r²SCAN+U gives the II-Ni4Nb2O9(100) surface (Ni2O2 termination above O, from the bulk band edges) an electron affinity of 3.19 eV.
r²SCAN predicts that the monoclinic SrGa2As2(001) surface (space group P2/m) (Ga termination above As and Sr, from the bulk band edges) has an electron affinity of 2.80 eV.
r²SCAN+rVV10 gives the triclinic FeS6F2(011) surface (space group P-1) (S termination above S and F, from the bulk band edges) an electron affinity of 3.77 eV.
r²SCAN+rVV10 gives the (110) surface of InGa3Sb4 (space group P-43m) (ending in Ga2Sb2 over InGaSb2, from the bulk band edges) an electron affinity of 4.50 eV.